Simulation summary

RPBE predicts that Mo12Li7S16(001) surface in P1 has an adsorption energy of O by RPBE of 0.64 eV, an adsorption energy of C by RPBE of 3.62 eV and an adsorption energy of C less that of O by RPBE of 2.982 eV.

RPBE gives Sn2Pd8As(113) surface in P4/mmm an adsorption energy of O by RPBE of 1.43 eV, an adsorption energy of C by RPBE of 3.20 eV and an adsorption energy of C less that of O by RPBE of 1.763 eV.

RPBE gives bcc Fe(110) surface in Im-3m an adsorption energy of O by RPBE of -0.719 eV.

RPBE gives AsTeSe(20-1) surface in C2/m an adsorption energy of O by RPBE of 1.63 eV, an adsorption energy of CO by RPBE of -0.02 eV and an adsorption energy of O less that of CO by RPBE of 1.64 eV.

RPBE gives GaNi3Nd4(001) surface in Pmm2 an adsorption energy of O by RPBE of -1.54 eV, an adsorption energy of C by RPBE of 1.98 eV and an adsorption energy of C less that of O by RPBE of 3.51 eV.

RPBE predicts that Co2TiB4(112) surface in Immm has an adsorption energy of O by RPBE of -1.11 eV, an adsorption energy of C by RPBE of 2.27 eV and an adsorption energy of C less that of O by RPBE of 3.383 eV.

RPBE gives In6Ir4La(110) surface in I-42m an adsorption energy of O by RPBE of -0.29 eV, an adsorption energy of N by RPBE of -0.29 eV and an adsorption energy of N less that of O by RPBE of -0.001 eV.

RPBE gives the (100) surface of PtSbTe in P213 an adsorption energy of O by RPBE of 1.60 eV, an adsorption energy of CO by RPBE of -0.32 eV and an adsorption energy of O less that of CO by RPBE of 1.92 eV.

RPBE predicts that Sn3CuNb5(10-10) surface in P63/mcm has an adsorption energy of O by RPBE of -1.76 eV.

RPBE gives CrSi2-type TaGe2(11-21) surface an adsorption energy of O by RPBE of -1.033 eV.

RPBE gives Cu3PbS4(102) surface in I-42m (slab: large) an adsorption energy of O by RPBE of 1.67 eV.

RPBE predicts that PtNiLa2O6(011) surface in P21/c has an adsorption energy of O by RPBE of 1.658 eV, an adsorption energy of OOH by RPBE of 2.88 eV and an adsorption energy of O less that of OOH by RPBE of -1.22 eV.

RPBE predicts that the (0001) surface of SrGa2Ge2 in P-3m1 (slab: large) has an adsorption energy of O by RPBE of 0.024 eV.

RPBE predicts that the (001) surface of MoSi2-type Zr2Pd in I4/mmm has an adsorption energy of O by RPBE of -2.26 eV, an adsorption energy of CO by RPBE of -1.67 eV and an adsorption energy of O less that of CO by RPBE of -0.598 eV.

RPBE predicts that Ga2Fe3(0001) surface in R-3m has an adsorption energy of O by RPBE of -0.11 eV, an adsorption energy of C by RPBE of 2.22 eV and an adsorption energy of C less that of O by RPBE of 2.323 eV.

RPBE predicts that the (0001) surface of Lu2Fe3Al in R-3m has an adsorption energy of O by RPBE of -1.792 eV.

RPBE predicts that TaZrC2(10-14) surface in R-3m (slab: large) has an adsorption energy of O by RPBE of 0.166 eV.

RPBE predicts that the (112) surface of ScPtCu2 in I4/mmm has an adsorption energy of O by RPBE of -1.111 eV, an adsorption energy of OOH by RPBE of 2.63 eV and an adsorption energy of O less that of OOH by RPBE of -3.75 eV.

RPBE predicts that TaScGe(001) surface in P4/nmm has an adsorption energy of O by RPBE of -1.533 eV.

RPBE gives the (0001) surface of RbPt2Te3 in R-3m (remark: relaxed again to a c axis 10% longer than its try's) an adsorption energy of O by RPBE of 1.79 eV, an adsorption energy of CO by RPBE of -0.08 eV and an adsorption energy of O less that of CO by RPBE of 1.87 eV.

RPBE gives Sc4GeN3(10-10) surface in P63/mmc an adsorption energy of O by RPBE of -1.055 eV.

RPBE gives Nb5Sb4(110) surface in I4/m an adsorption energy of O by RPBE of -0.528 eV.

RPBE predicts that Co5Fe2(112) surface in C2/m (slab: large) has an adsorption energy of O by RPBE of -0.142 eV.

RPBE predicts that Zn2PtMn(110) surface in Fm-3m (slab: large) has an adsorption energy of O by RPBE of -0.226 eV.

RPBE gives Co2Si(11-21) surface in P-62m (slab: large) an adsorption energy of O by RPBE of -0.317 eV.

RPBE predicts that Ga2ZnGeN4(110) surface in Pmn21 has an adsorption energy of O by RPBE of 2.38 eV, an adsorption energy of CO by RPBE of -0.16 eV and an adsorption energy of O less that of CO by RPBE of 2.54 eV.

RPBE gives Ni3Ta(001) surface in Pmmn an adsorption energy of O by RPBE of -0.83 eV, an adsorption energy of OH by RPBE of -0.42 eV and an adsorption energy of O less that of OH by RPBE of -0.42 eV.

RPBE gives Ni6Gd3Si2(110) surface in Im-3m an adsorption energy of O by RPBE of -2.921 eV.

RPBE gives Al2BaSi2(10-11) surface in P-3m1 an adsorption energy of O by RPBE of -0.931 eV.

RPBE gives Co12Mn5Y2(11-20) surface in R-3m (slab: large) an adsorption energy of O by RPBE of -1.714 eV.

RPBE gives pyrite-type RhTe2(100) surface an adsorption energy of O by RPBE of 1.992 eV, an adsorption energy of OOH by RPBE of 3.98 eV and an adsorption energy of O less that of OOH by RPBE of -1.99 eV.

RPBE predicts that Ti5GaSb2 in I4/mcm has an adsorption energy of O by RPBE of -3.11 eV.